Calculated properties

At the PBE+D3(BJ) level, TaWS4 in P-6m2, No. 187 shows a compression modulus of 63 GPa.
According to DFT-PBE, ordered GaP0.8As0.2 in Imm2, No. 44 (fixed Al5P4As cell) has a compression modulus of 74 GPa.
At the PET-OMAD-S (machine-learned potential) level, Mg6S3Te2Se in P31m, No. 157 shows a compression modulus of 44 GPa.
According to AM05, ZrN in Fm-3m, No. 225 (fixed TiN cell) has a compression modulus of 665 GPa. Experiment gives unstrained ZrN (cubic rocksalt, Fm-3m) a bulk modulus of 249 GPa.
At the DFT (r2SCAN) level, YPdBi in F-43m, No. 216 (fixed YNiBi cell) shows a compression modulus of 139 GPa.
At the WC level, LiCoSc2 in Fm-3m, No. 225 shows a compression modulus of 81 GPa.
According to SevenNet-0 (machine-learned potential), MgHfO3 in Cmce has a compression modulus of 118 GPa.
At the MACE-MPA-0 (machine-learned potential) level, MgAl2TiO6 in P4/mmm, No. 123 shows a compression modulus of 192 GPa.
According to DFT-PBE, wurtzite BeS has a compression modulus of 93 GPa. Experiment gives BeS (F-43m) a bulk modulus of 105 GPa.
According to MACE-MPA-0 (machine-learned potential), TaSi5C6 in Pm has a compression modulus of 193 GPa.
According to MACE-MPA-0 (machine-learned potential), NaFeNb2O6 in P4/mmm, No. 123 has a compression modulus of 182 GPa.
According to MACE-MPA-0 (machine-learned potential), TaVN2 in Amm2, No. 38 has a compression modulus of 298 GPa.